Calculated properties

| Crystal | Space group | Theory | Net magnetic moment [μB/atom] |
|---|---|---|---|
| Rb2Be2O3 | C2/c | r2SCAN+rVV10 | 0.00 |
| Tl3IBr2 | #63 | r2SCAN+rVV10 | 0.00 |
| Mg5Ga3 | #62 | r2SCAN | 0.00 |
| InSeI | #58 | HSE06+D3 | 0.00 |
| Li2CaGa | Fm-3m | PBEsol | 0.00 |
| Sc4Fe7Ge6 | #229 | r2SCAN | 0.49 |
| ReCoP2 | #194 | r2SCAN | 0.00 |
| Hf2CAs | P63/mmc | r2SCAN | 0.00 |
| BaWO4 | #141 | r2SCAN | 0.00 |
| K2NaAlH6 | Fm-3m | r2SCAN | 0.00 |
| YRhH3 | #63 | PBEsol | 0.00 |
| LiMnP | R-3m | r2SCAN | 0.00 |
| In2SeS | #51 | r2SCAN+rVV10 | 0.00 |
| SrCaHg6 | #187 | r2SCAN | 0.00 |
| Sr3Co4Ge4 | #217 | r2SCAN | 0.00 |
| Li2MgB4 | #166 | r2SCAN | 0.00 |
| Cs3InP2 | #12 | r2SCAN+rVV10 | 0.00 |
| LaRhGeO | P4/nmm | r2SCAN | 0.00 |
| BaSn(PO4)2 | R-3 | r2SCAN | 0.00 |
| CaTaB4 | P6/mmm | PBEsol | 0.00 |
| TlGeH | #164 | r2SCAN+rVV10 | 0.00 |
| Na2TiMoO6 | R-3 | HSE06 | 0.00 |
| InVO4 | #63 | r2SCAN+rVV10 | 0.00 |
| Y3Bi5O12 | #217 | r2SCAN | 0.00 |